First-principles data

| Crystal | Space group | Case | Functional | Remark | Result |
|---|---|---|---|---|---|
| AgInSe1.25S0.75 | I-42d | random alloy | r²SCAN+rVV10 | - | volume per atom 26 Å³ per atom |
| SrCu2GeS4 | P3221 | (10-10) surface, ending in S over Cu, from the bulk band edges | HSE | - | ionization energy 5.5 eV |
| orthorhombic scandium monoselenide | Cmcm, orthorhombic | - | r²SCAN+rVV10 | - | E_exf per unit area 21.5 meV/Å^2; E_exfoliation 74 meV per atom; exfoliation energy E_exf referenced to a more stable stacking sequence 42.8 meV/Å^2; monolayer DOS at EF 0.47 per eV per atom; work function W of the 2D sheet 3.56 eV |
| CrSbSe3 | Pnma | (100) surface, ending in Sb over Se, Se, Cr and 2 Se | r²SCAN+rVV10 | - | outward shift δz of outer Sb atoms with respect to mid-slab -0.04 Å |
| orthorhombic ScAsS3 | Pnma, orthorhombic | V_S, 4c site (0.3, 0.25, 0.21), most favorable growth conditions for this defect | r²SCAN+rVV10 with HSE06 band edges | - | energy of formation for net charge +2 with the electron chemical potential at the VBM -0.40 eV |
| KUBr6 | Cc | - | r²SCAN+rVV10 | - | hull distance 0.0 meV per atom; cohesive energy per atom 3.56 eV/atom; mass per unit volume 4.21 g/cm³; DFT+SOC formation energy -1.599 eV/atom |
| cubic Ga8As7P | F-43m, cubic | V_P, in the growth limit that most favours this defect | r²SCAN with HSE06 band edges | - | energy of formation for net charge +1 with the electron chemical potential at the VBM 2.01 eV; energy of formation for net charge 0 with the electron chemical potential at the VBM 3.49 eV |
| HgGa4P4Se | R3m | (11-20) surface, ending in HgGa4P4Se over HgGa4P4Se, from the bulk band edges | r²SCAN | - | electron affinity (EA) 4.0 eV |
| monoclinic La4PtTe2S (10-1) surface | P2/m, monoclinic | La termination above PtTe and, on the other side, La2TeS termination above La | r²SCAN+rVV10 | - | average surface energy 0.74 J/m²; mean surface stress (fxx + fyy)/2 (tension positive) 0.9 N/m |
| orthorhombic Cu12Sb3AsS16 (011) surface | Amm2, orthorhombic | Cu6Sb2 termination above S and, on the other side, 6 S termination above 2 S | r²SCAN | - | average surface energy 0.34 J/m²; mean surface stress (fxx + fyy)/2 (tension positive) 0.5 N/m |
| monoclinic potassium germyl | P2_1/m, monoclinic | Al_Ge | HSE | further charges may be stable | transition level ε(-1/+1) measured from the VBM 2.14 eV; transition level ε(-1/+1) measured down from the CBM 0.97 eV |
| majindeite (Mg2Mo3O8) | - | Re_Mo | r²SCAN with HSE06 band edges | further charges may be stable | E_ZPL (hole capture, initial charge 0) 1.01 eV; Franck–Condon relaxation energy on hole trapping by the 0 charge state 0.37 eV; mean phonon energy of the q → q + 1 hole-capture transition with q = 0 65 meV; lower bound on the HR factor for hole capture at charge 0 5.8; classical barrier height Eb for nonradiative h⁺ capture at q = 0 0.27 eV; photoluminescence peak energy for radiative recombination of a valence-band hole with the defect in charge state 0 0.64 eV |